According to DFT-r2SCAN, ScYMg14 [#123] has an energy of formation of 0.0 eV/atom. According to DFT-PBEsol, La4Ba [#139] has an energy of formation of 0.1 eV/atom. According to DFT (LDA), Al2ReMn3 [#38] (remark: doubtful: it includes the strain energy of another functional's geometry) has an energy of formation of -0.3 eV/atom. At the DFT-PBEsol level, In3ZnPt4Mg4 [#215] shows an energy of formation of -0.5 eV/atom. At the r2SCAN+D4 level, InGaNAs [Pmc21] shows an energy of formation of -0.3 eV/atom. At the LAK level, LaY3O6 [#148] (remark: doubtful: it includes the strain energy of another functional's geometry) shows an energy of formation of -3.8 eV/atom. According to DFT-r2SCAN, Ti2NbCo3 [Imma] has an energy of formation of -0.2 eV/atom. At the PET-OMat-S (machine-learned potential) level, ordered In0.2Al0.8N [#82] shows an energy of formation of -1.1 eV/atom. According to MACE-MPA-0+D3(BJ) (machine-learned potential), U2S3OCl4 [#160] has an energy of formation of -1.5 eV/atom. At the DFT-PBEsol level, BiAuAs [#198] shows an energy of formation of 0.0 eV/atom. At the DFT-r2SCAN level, Al4MgCa [#216] shows an energy of formation of -0.2 eV/atom. According to DFT-r2SCAN, yttrium(II) oxide [#166] has an energy of formation of -3.2 eV/atom. According to DFT-r2SCAN, Sc3LuC3 [#9] has an energy of formation of -0.7 eV/atom. At the DFT-HSE06 level, BaGaSnSb3 [P21/m] (remark: doubtful: it includes the strain energy of another functional's geometry) shows an energy of formation of -0.4 eV/atom. At the DFT-r2SCAN level, Bi2LiK2RbCs2 [#160] shows an energy of formation of -0.5 eV/atom. According to MS0, PbCuEr [#186] (remark: doubtful: it includes the strain energy of another functional's geometry) has an energy of formation of -0.6 eV/atom.